compound	symmetry	case	method	remark	result
Au5Ag	C2/m	(100) surface, 14.3 Å film	WC	doubtful: it includes the strain energy of another functional's geometry	surface energy 1.0 J/m2
monoclinic ScInAl₂N₄	P2/m	-	PBE	doubtful	m_e* 0.56 m₀